Calculated properties

| compound | system | functional | remark | surface energy (mean of both faces, relative to the crystal and free H2O at 0 K) [J/m2] |
|---|---|---|---|---|
| slab model of the tetragonal Hf0.5Zr0.5O2 (001) surface (P42/nmc, free-standing, 2 cation layers) | indexed on a 3.6 × 3.6 × 5.2 Å cell, Hf and Zr in alternate planes, with 2 H2O taken up on each face per 26 Å² cell | r²SCAN+rVV10 | this method missed its lab check; it may have no barrier to the lower form; only metastable | 0.00 |